DFT results

We ran DFT (PBEsol) on CsTlF2 in Amm2 and found that its ΔHf is -2.1 eV per atom.

We ran rVV10 on cubic carbon diselenide in #205 and found that its ΔHf is 1.5 eV per atom.